Computed values

Calculations on Mo(CH₂CHCHCH₂)₃(ads) → Mo(CH₂CHCHCH₂)₂(CH₂CHCHCH)(ads) + H(ads) on the Mo(110) surface with optB88-vdW//rev-vdW-DF2 (remark: the same calculation in rev-vdW-DF2 missed its lab check; the barrier may be far too high, as the path may not begin at the reactant's lowest pose) yield an energy barrier for the surface reaction from the adsorbed initial state of 3.71 eV and an apparent activation energy relative to the gas-phase reactant of -2.00 eV.

Calculations on scission of surface-bound Rh(CH₂CHCH₂)₃ into surface-bound Rh(CH₂CHCH₂)₂ and CH₂CHCH₂ on Rh(111) with optB88-vdW//rev-vdW-DF2 (remark: the same calculation in rev-vdW-DF2 missed its lab check; it probably has a faster way to split; the saddle is mainly another motion than the bond's breaking) yield an energy barrier for the surface reaction from the adsorbed initial state of 0.46 eV and an apparent activation energy relative to the gas-phase reactant of -0.88 eV.

Calculations on the reaction CHCH2OH* → CCH2OH* + H* on Ru(0001) with r2SCAN+rVV10//rev-vdW-DF2 (remark: the same calculation in rev-vdW-DF2 missed its lab check) yield an energy barrier for the surface reaction from the adsorbed initial state of 0.19 eV.

Calculations on the reaction Mo((CH3)3CN)2(N(CH3)2)2* → Mo((CH3)3CN)(N(CH3)2)2* + (CH3)3CN* on Mo/N-terminated β-Mo2N(001) with optB88-vdW//rev-vdW-DF2 (remark: the same calculation in rev-vdW-DF2 missed its lab check; the program warned about an electronic state) yield an energy barrier for the surface reaction from the adsorbed initial state of 1.19 eV and an apparent activation energy relative to the gas-phase reactant of -4.39 eV.

Calculations on the cleavage of adsorbed IrO(hfac) into surface-bound IrO and hexafluoroacetylacetonate fragments on Ir(211) (hfac: hexafluoroacetylacetonate) with RPBE//rev-vdW-DF2 (remark: the saddle is mainly another motion than the bond's breaking) yield an energy barrier for the surface reaction from the adsorbed initial state of 0.42 eV.